Within r2SCAN meta-GGA, a native Al interstitial (Al_{i}) in AlNi (space group Pm-3m) (remark: this method missed its lab check on diffusion in compounds; its lowest form is Al on Ni's site plus Ni interstitial; a lower path may exist) is found to have a migration barrier of 0.40 eV, an activation energy of diffusion, formation plus migration (stoichiometric crystal at 300 °C) of 6.02 eV and a migration barrier counted from the lowest metastable state on its path of 0.09 eV.